Computed values

formula	case	method	remark	result
amorphous InZnO_x (In/Zn = 1/2)	O atom (neighbours Zn at 1.98 Å (which has 4 O), Zn at 1.99 Å (4 O), Zn at 2.00 Å (4 O), In at 2.08 Å (5 O); 2.38 Å from the defect) at an O vacancy (charge +2; the missing O was bonded to 2 In and 2 Zn; nearest metals In at 2.4 Å, Zn at 2.5 Å, Zn at 2.7 Å, In at 2.8 Å and Zn at 2.9 Å), broadening width 1 eV, energies corrected to reproduce the experimental peak in ZnO	r2SCAN with half a core hole	such values missed their lab check; a learned potential made the glass; includes a lasting rearrangement of the glass	O K-edge NEXAFS peak position (5th of 6) 543.4 eV; O K-edge NEXAFS peak position (6th of 6) 547.1 eV
amorphous GaZnO_x (Ga/Zn = 2/1)	O atom (neighbours Ga at 1.87 Å (which has 3 O), Ga at 1.88 Å (5 O), Ga at 1.98 Å (5 O); 3.06 Å from the defect) at an O vacancy (charge 0; the missing O was bonded to 3 Ga; nearest metals Ga at 1.4 Å, Ga at 1.6 Å, Ga at 2.0 Å, Zn at 3.4 Å and Ga at 3.5 Å), broadening width 1 eV, energies corrected to reproduce the experimental peak in ZnO	LAK with a full core hole on r2SCAN geometries	such values missed their lab check; a learned potential made the glass	O K-edge NEXAFS peak position (5th of 5) 546.4 eV
amorphous InGaO_x (In/Ga = 1/2)	O atom (neighbours Ga at 1.82 Å (which has 4 O), In at 2.21 Å (7 O), In at 2.22 Å (5 O); 2.97 Å from the defect) at an O vacancy (charge 0; the missing O was bonded to 1 In and 2 Ga; nearest metals In at 1.7 Å, Ga at 1.8 Å, Ga at 2.8 Å, Ga at 3.1 Å and In at 3.3 Å), broadening width 1 eV, energies corrected to reproduce the experimental peak in ZnO	r2SCAN with a full core hole	such values missed their lab check; a learned potential made the glass; includes a lasting rearrangement of the glass	O K-edge NEXAFS peak position (5th of 6) 543.5 eV; O K-edge NEXAFS peak position (6th of 6) 545.5 eV